WZ indium(III) phosphide, Zr_In, growth conditions giving the lowest defect formation energy; r²SCAN+rVV10 with HSE06 band edges (remark: further charges may be stable); energy of formation for net charge +1 with the electron chemical potential at the VBM 1.07 eV; energy of formation for net charge 0 with the electron chemical potential at the VBM 2.43 eV; energy of formation for net charge -1 with the electron chemical potential at the VBM 4.36 eV